Computed values

## K$_{2}$NaUBr$_{6}$ [P2$_{1}$/c, #14]
r²SCAN+U results
nearest neighbours (U–Br): 2.92 Å
nearest neighbours (Na–Br): 2.95 Å
nearest neighbours (K–Br): 3.30 Å

## BaSe$_{3}$ [Cmcm, #63]
r²SCAN+rVV10 results
nearest neighbours (Se–Se): 2.37 Å
nearest neighbours (Ba–Se): 3.27 Å

## CeMgSi$_{2}$ [I4$_{1}$/amd, #141]
DFT (r2SCAN) results
nearest neighbours (Si–Si): 2.31 Å
nearest neighbours (Mg–Si): 2.77 Å
nearest neighbours (Ce–Si): 3.12 Å

## MgCr4S8 [R-3m]
DFT (r2SCAN) results
nearest neighbours (Cr–S): 2.39 Å
nearest neighbours (Mg–S): 2.53 Å